Simulation summary

At the r2SCAN meta-GGA level, Os2VGa (I4/mmm) shows an average volume per atom of 13.6 Å3/atom.
At the r2SCAN+rVV10 level, Na8PdBi7Sb2 (Pmma) shows an average volume per atom of 26.7 Å3/atom.